Calculated properties

Crystal, Case, Method, Remark, Result
gaseous Ni(dmap)2, name: bis(1-dimethylamino-2-propoxo)nickel, binary-encounter-Bethe (BEB) theory on Hartree-Fock orbitals with an ωB97M-V threshold, not checked against measurements; Hartree-Fock's electronic state may differ from DFT's, total electron-impact ionization cross section at 8 eV 0.247 Å²; total electron-impact ionization cross section at 10 eV 0.614 Å²; total electron-impact ionization cross section at 12 eV 1.38 Å²; total electron-impact ionization cross section at 15 eV 3.63 Å²; total electron-impact ionization cross section at 20 eV 9.91 Å²; total electron-impact ionization cross section at 30 eV 20.5 Å²
gas-phase abstraction Pt(MeCp)(CH3)3 + NH2 → Pt(cyclo[C(CH2)CHCHCHCH])(CH3)3 + NH3, -, r2SCAN-D4//ωB97X-D3(BJ), the same calculation in ωB97M-V missed its lab check on activation energies, "activation enthalpy at 298 K (from separated reactants, doublet path) 0.7 kJ/mol"
am-HfO2 with a surface OH concentration of 6.7 per nm², "C atom (in C8H25N4Sn; bonded to 3 H and N; one of 8 alike) of reacted Sn(NMe2)4 (turned into C8H25N4Sn (with H from the slab, on Hf and O)), at a coverage of 0.84/nm²", PBEsol ΔSCF on r2SCAN+rVV10 geometries, "not checked against measurements; one small patch, and a learned potential made the glass; other products may be lower", core-level C 1s binding-energy shift (relative to C bonded to 3 H and N in gaseous Sn(NMe2)4) -0.63 eV
amorphous Si3N4 surface with 4.3 NH2 nm⁻² and 4.3 NH nm⁻², "reaction FC6H4NH2 → C6H5FN* + H* (by N-H scission, opening one of the surface's Si-N bonds), 1.16 nm² slab cell, gas phase at 10 Pa", transition-state theory on ωB97M-V//r2SCAN+rVV10, r2SCAN+rVV10 missed its lab check on sticking probabilities; a lower path may exist; its edge-sharing tetrahedra may be unusually reactive; one patch of a glass that a learned potential made; the slab has a lower form, log10 of the reverse rate constant in s⁻¹ (250 °C) -1.0
reaction La(NH2)3(g) + e⁻ → La(NH2)2⁺(g) + NH2(g) + 2e⁻, -, PBE0-D3(BJ)//ωB97X-D3(BJ), not checked against measurements, thermochemical threshold energy at 0 K 8.75 eV
pristine monoclinic ZrO2(-111) slab after swapping 6.8 O atoms per nm² for 2 Br atoms each, A = 1.33 nm² per surface cell, r2SCAN+rVV10, "a rebuilt layer, which a real surface needn't reach", number of broken back bonds in the cell 5
second transition state in the aqueous cleavage of the Si-N bond of Si(NHSiH3)(NH2)2-NHSiH3 (a cluster model of silicon nitride) by acid hydrolysis with H3O⁺, "3 further explicit waters, etchant at 1 mol/L, associative path; at this point: 3 H transfers", ωB97M-V/SMD//B3LYP-D4, -, Si-N Wiberg bond order (bond to the leaving group) 0.76; intrinsic atomic orbital charge on the central Si 1.72 e; intrinsic atomic orbital charge on the leaving N -1.18 e
substrate-free 1L 1T-HfS2 containing an intralayer C interstitial, -, rev-vdW-DF2, the same atoms are lower as another defect; such values missed their lab check, transition level above valence band (0/-1) 1.76 eV; transition level below conduction band (0/-1) -0.53 eV; transition level relative to the vacuum level (0/-1) -4.76 eV; transition level above valence band (+2/0) 0.27 eV; transition level below conduction band (+2/0) 0.96 eV; transition level relative to the vacuum level (+2/0) -6.25 eV
α-cristobalite SiO2(101) with 4.9 single silanols per nm², "reaction O-SiMe2(NMe2)* → O-SiHMe2* + MeN=CH2 (β-hydride elimination; following O-H* + SiMe2(NMe2)2 → O-SiMe2(NMe2)* + HNMe2; the grafted Si is bonded to one O of the surface), 1.63 nm² cell", r2SCAN+rVV10, not checked against measurements, activation barrier 3.63 eV; reverse barrier (from the adsorbed products) 1.45 eV
GaF3(01-12) with one added GaF3 unit, "reaction Ga* + 3 F* → GaF3(g) at the added Ga atom (originally bonded to 6 F), 2.01 nm² cell", RPBE//r2SCAN+rVV10, not checked against measurements, desorption energy of the etch product 0.95 eV
In-Zn-O in the amorphous phase (In:Zn at. ratio 1:5), "Zn atom (bonded to 4 O; 3.60 Å from the defect) at an O vacancy holding one H (charge +1; as H on metal; the missing O was bonded to 3 In; nearest metals In at 2.1 Å, In at 2.2 Å, In at 2.9 Å, In at 3.5 Å and Zn at 3.6 Å)", r²SCAN, such values missed their lab check; a learned potential made the glass, quadrupole coupling C_Q of ⁶⁷Zn -16.2 MHz; field-gradient asymmetry η 0.60
gas-phase reaction BHF2 → BF + HF, -, rev-vdW-DF2//PBE0-D3(BJ), the same calculation in ωB97M-V missed its lab check on main-group barriers, activation enthalpy at 298 K (one step) 389.1 kJ/mol